TlAuSe (C2/m, No. 12) / PBEsol / electronic density of states near the Fermi level (within about 0.4 eV) 0.138 states/eV per atom